We ran TM on Al2PdIr2FeTi2 (P-4m2, no. 115) and found that its mean atomic volume is 13.8 Å³ per atom.

We ran r²SCAN on NiIrPt (P3m1, no. 156) and found that its spin polarisation of the electronic states near the Fermi level is -31.30 % and its highest spin moment of any atom is 0.981 μB.